r2SCAN with spin–orbit coupling gives electrons in La2BiInO7 [Imma] a thermopower at 600 K for a doping level of 1e+18 cm⁻³ of -482 uV/K, a thermopower at 600 K for a doping level of 1e+19 cm⁻³ of -287 uV/K and a thermopower at 600 K for a doping level of 1e+20 cm⁻³ of -119 uV/K. HSE06 with spin–orbit coupling predicts that electrons in InSbSe<sub>3</sub> [Cmc2<sub>1</sub>] has a thermopower at 600 K for a doping level of 1e+18 cm⁻³ of -446 uV/K, a thermopower at 600 K for a doping level of 1e+19 cm⁻³ of -264 uV/K and a thermopower at 600 K for a doping level of 1e+20 cm⁻³ of -116 uV/K. r2SCAN with spin–orbit coupling gives holes in Ca<sub>2</sub>Ti<sub>3</sub>O<sub>8</sub> [C2/m] a thermopower at 600 K for a doping level of 1e+18 cm⁻³ of 799 uV/K, a thermopower at 600 K for a doping level of 1e+19 cm⁻³ of 600 uV/K, a thermopower at 600 K for a doping level of 1e+20 cm⁻³ of 402 uV/K and a thermopower at 600 K for a doping level of 1e+21 cm⁻³ of 206 uV/K. r2SCAN with spin–orbit coupling gives electrons in Ca<sub>3</sub>GaAs<sub>3</sub> [Pnma] (remark: The undoped crystal's own electrons and holes change the coefficient by 10 μV/K or more up to 10¹⁸ per cm³ at 900 K, and the second set's often at heavier doping and lower temperature too. Those values hang on the gap, and on giving electrons and holes the same relaxation time. r2SCAN usually makes a gap too narrow. HSE06 gives these bands a gap of 0.95 eV) a thermopower at 600 K for a doping level of 1e+18 cm⁻³ of -551 uV/K, a thermopower at 600 K for a doping level of 1e+19 cm⁻³ of -356 uV/K, a thermopower at 600 K for a doping level of 1e+20 cm⁻³ of -166 uV/K and a thermopower at 600 K for a doping level of 1e+21 cm⁻³ of -35 uV/K. r2SCAN with spin–orbit coupling predicts that electrons in Ba<sub>2</sub>AlTe<sub>4</sub> [P2<sub>1</sub>/m] (remark: The undoped crystal's own electrons and holes change the coefficient by 10 μV/K or more up to 10²¹ per cm³ at 300 K, up to 10²¹ at 600 K and up to 10²¹ at 900 K, and the second set's often at heavier doping and lower temperature too. Those values, of which some even have their sign reversed, hang on the overlap, and on giving electrons and holes the same relaxation time. r2SCAN can close a real gap. HSE06 gives these bands no gap) has a thermopower at 600 K for a doping level of 1e+18 cm⁻³ of 0 uV/K, a thermopower at 600 K for a doping level of 1e+19 cm⁻³ of 0 uV/K, a thermopower at 600 K for a doping level of 1e+20 cm⁻³ of 1 uV/K and a thermopower at 600 K for a doping level of 1e+21 cm⁻³ of 4 uV/K. HSE06 with spin–orbit coupling gives holes in Bi<sub>2</sub>MgTe<sub>4</sub> [R-3m] a thermopower at 600 K for a doping level of 1e+18 cm⁻³ of -43 uV/K, a thermopower at 600 K for a doping level of 1e+19 cm⁻³ of 219 uV/K, a thermopower at 600 K for a doping level of 1e+20 cm⁻³ of 135 uV/K and a thermopower at 600 K for a doping level of 1e+21 cm⁻³ of 88 uV/K. r2SCAN with spin–orbit coupling predicts that holes in Sr<sub>2</sub>AuSb [Fm-3m] (remark: The undoped crystal's own electrons and holes change the coefficient by 10 μV/K or more up to 10¹⁸ per cm³ at 600 K and up to 10¹⁹ at 900 K, and the second set's often at heavier doping and lower temperature too. Those values hang on the gap, and on giving electrons and holes the same relaxation time. r2SCAN usually makes a gap too narrow. HSE06 gives these bands a gap of 0.70 eV) has a thermopower at 600 K for a doping level of 1e+18 cm⁻³ of 564 uV/K, a thermopower at 600 K for a doping level of 1e+19 cm⁻³ of 382 uV/K, a thermopower at 600 K for a doping level of 1e+20 cm⁻³ of 203 uV/K and a thermopower at 600 K for a doping level of 1e+21 cm⁻³ of 89 uV/K. r2SCAN with spin–orbit coupling predicts that holes in hexagonal cadmium monosulfide has a thermopower at 600 K for a doping level of 1e+18 cm⁻³ of 687 uV/K, a thermopower at 600 K for a doping level of 1e+19 cm⁻³ of 489 uV/K, a thermopower at 600 K for a doping level of 1e+20 cm⁻³ of 295 uV/K and a thermopower at 600 K for a doping level of 1e+21 cm⁻³ of 124 uV/K. r2SCAN with spin–orbit coupling gives holes in caesium tetrachloroaurate [C2/c] a thermopower at 600 K for a doping level of 1e+18 cm⁻³ of 778 uV/K, a thermopower at 600 K for a doping level of 1e+19 cm⁻³ of 580 uV/K, a thermopower at 600 K for a doping level of 1e+20 cm⁻³ of 382 uV/K and a thermopower at 600 K for a doping level of 1e+21 cm⁻³ of 184 uV/K. r2SCAN with spin–orbit coupling predicts that holes in TaRhSi [Pnma] (remark: The undoped crystal's own electrons and holes change the coefficient by 10 μV/K or more up to 10²¹ per cm³ at 300 K, up to 10²¹ at 600 K and up to 10²¹ at 900 K, and the second set's often at heavier doping and lower temperature too. Those values hang on the overlap, and on giving electrons and holes the same relaxation time. HSE06 gives these bands no gap) has a thermopower at 600 K for a doping level of 1e+18 cm⁻³ of 8 uV/K, a thermopower at 600 K for a doping level of 1e+19 cm⁻³ of 8 uV/K, a thermopower at 600 K for a doping level of 1e+20 cm⁻³ of 9 uV/K and a thermopower at 600 K for a doping level of 1e+21 cm⁻³ of 14 uV/K. HSE06 gives electrons in ErSCl [Pmmn] a thermopower at 600 K for a doping level of 1e+18 cm⁻³ of -699 uV/K, a thermopower at 600 K for a doping level of 1e+19 cm⁻³ of -501 uV/K, a thermopower at 600 K for a doping level of 1e+20 cm⁻³ of -309 uV/K and a thermopower at 600 K for a doping level of 1e+21 cm⁻³ of -138 uV/K. HSE06 with spin–orbit coupling gives electrons in Na<sub>2</sub>Ba<sub>2</sub>B<sub>10</sub>O<sub>17</sub>(OH)<sub>2</sub> [C2] a thermopower at 600 K for a doping level of 1e+18 cm⁻³ of -528 uV/K, a thermopower at 600 K for a doping level of 1e+19 cm⁻³ of -331 uV/K, a thermopower at 600 K for a doping level of 1e+20 cm⁻³ of -150 uV/K and a thermopower at 600 K for a doping level of 1e+21 cm⁻³ of -36 uV/K. r2SCAN with spin–orbit coupling predicts that holes in MgZnS<sub>2</sub> [Pmn2<sub>1</sub>] has a thermopower at 600 K for a doping level of 1e+18 cm⁻³ of 703 uV/K, a thermopower at 600 K for a doping level of 1e+19 cm⁻³ of 505 uV/K, a thermopower at 600 K for a doping level of 1e+20 cm⁻³ of 312 uV/K and a thermopower at 600 K for a doping level of 1e+21 cm⁻³ of 143 uV/K. r2SCAN with spin–orbit coupling predicts that holes in rutile ZnF2 [P42/mnm] has a thermopower at 600 K for a doping level of 1e+18 cm⁻³ of 890 uV/K, a thermopower at 600 K for a doping level of 1e+19 cm⁻³ of 692 uV/K, a thermopower at 600 K for a doping level of 1e+20 cm⁻³ of 494 uV/K and a thermopower at 600 K for a doping level of 1e+21 cm⁻³ of 297 uV/K. r2SCAN with spin–orbit coupling predicts that electrons in LaNb<sub>7</sub>O<sub>12</sub> [P2<sub>1</sub>/c] (remark: The undoped crystal's own electrons and holes change the coefficient by 10 μV/K or more up to 10¹⁹ per cm³ at 600 K and up to 10²⁰ at 900 K, and the second set's often at heavier doping and lower temperature too. Those values hang on the gap, and on giving electrons and holes the same relaxation time. r2SCAN usually makes a gap too narrow. In the DFT code and without spin-orbit coupling, HSE06 gives these bands a gap of 1.21 eV) has a thermopower at 600 K for a doping level of 1e+18 cm⁻³ of -214 uV/K, a thermopower at 600 K for a doping level of 1e+19 cm⁻³ of -460 uV/K, a thermopower at 600 K for a doping level of 1e+20 cm⁻³ of -280 uV/K and a thermopower at 600 K for a doping level of 1e+21 cm⁻³ of -80 uV/K. r2SCAN with spin–orbit coupling gives electrons in triclinic RhBi<sub>2</sub> (remark: The undoped crystal's own electrons and holes change the coefficient by 10 μV/K or more up to 10²⁰ per cm³ at 300 K, up to 10²¹ at 600 K and up to 10²¹ at 900 K, and the second set's often at heavier doping and lower temperature too. Those values, of which some even have their sign reversed, hang on the overlap, and on giving electrons and holes the same relaxation time. HSE06 gives these bands no gap) a thermopower at 600 K for a doping level of 1e+18 cm⁻³ of 4 uV/K, a thermopower at 600 K for a doping level of 1e+19 cm⁻³ of 4 uV/K, a thermopower at 600 K for a doping level of 1e+20 cm⁻³ of 0 uV/K and a thermopower at 600 K for a doping level of 1e+21 cm⁻³ of -29 uV/K.